DFT results

formula & case & method & remark & result \\
\hline
surface-bound TaCl3 on silicon-terminated TaSi2(10-12) & - & r2SCAN+rVV10//rev-vdW-DF2 & the same calculation in rev-vdW-DF2 missed its lab check; the surface itself rearranges & adsorption energy (negative if bound) -4.47 eV; formation energy (against Ta(s), HCl(g) and H2(g)) -4.60 eV \\
SiF4 on clean Ir(111) & undissociated, 0.98 molecules/nm² & vdW-DF2 & the same calculation in r2SCAN+rVV10 missed its lab check & adsorption energy (negative if bound) -0.23 eV \\